{"formula": "Zn(NH₂)⁺ + H + 2e⁻ channel in electron ionization of gaseous ZnH(NH₂)", "xc": "B2GP-PLYP-D3(BJ)//ωB97X-D3(BJ)", "remark": "not checked against measurements", "thermochemical threshold energy at 0 K [eV]": 11.34}
{"formula": "gas-phase dissociative electron attachment e⁻ + Se(OH)(OMe) → Se(OMe)⁻ + OH", "xc": "CCSD(T)//ωB97X-D3(BJ)", "remark": "not checked against measurements", "thermochemical threshold energy at 0 K [eV]": 1.05}